First-principles data

Al3Pd5 [Pbam, #55], Cd_Pd defect (next to 6 Al and 7 Pd), 10% Cd by DFT-r2SCAN → near-Fermi-level density of states (DOS, window half-width ≈ 0.4 eV) 0.335 states/eV per atom